Calculated properties

r2SCAN+SOC run on Zr3Nb2Sn3 in P63/mcm, Cd substituting for Sn, 1 in 12 finished: density of states N(E) averaged over approximately EF ± 0.4 eV = 0.613 states/eV per atom
MS0 run on MgScZnIn in F-43m, Au substituting for Mg, 1 in 8 finished: density of states N(E) averaged over approximately EF ± 0.4 eV = 0.350 states/eV per atom
OFR2 run on Sn3Al2Zn3N8 in Pm, Pb-on-Sn substitution (site 1 of 3), site fraction 1/6 finished: density of states N(E) averaged over approximately EF ± 0.4 eV = 0.141 states/eV per atom
r2SCAN run on Cr3HfTi2N6 in P3m1, neutral Ti vacancy (site 2 of 2), 48-atom cell finished: density of states N(E) averaged over approximately EF ± 0.4 eV = 0.224 states/eV per atom, spin polarization around the Fermi energy = -20.87 %, net spin magnetization integrated over the cell = 31.19 μ_B, largest on-site spin moment = 2.502 μ_B